DFT results

DD-PBE0 on HSE06 geometries run on cubic Y2O3 [Ia-3, cubic], N substituting for O next to an O-site vacancy, charge 0, spin 1/2, about C1 symmetry, nucleus: Y with 5 O at 2.22 to 2.30 Å, with the most spin (remark: hardly checked against measurements for such a metal; the orbital term is left out, and may be large; the isotropic part lacks core polarization) finished: A_iso(⁸⁹Y) = -71.8 MHz, ⁸⁹Y dipolar hyperfine coupling constant T (A∥ = A_iso + 2T) = -6.63 MHz